Crystal & System & Functional & Remark & Stable charge state with the Fermi level at the valence band maximum of bixbyite In2O3 [e] & Energetically favoured charge state with the Fermi level at the CB edge of bixbyite-phase In2O3 [e] \\
\hline
nitrogen-decorated oxygen vacancy close to the a-Al2O3/bixbyite-In2O3(001) interface & 1.9 Å into the a-Al2O3 from interface 1 & HISS & one site in one model; shallow levels aren't counted & 3 & 0.00 \\